First-principles data

Calculations on CuSc2Mg2 [I4/mmm, tetragonal] (-1.5% [100] uniaxial strain) with r2SCAN (remark: without LO-TO splitting) yield a highest Γ-point phonon frequency of 265 1/cm.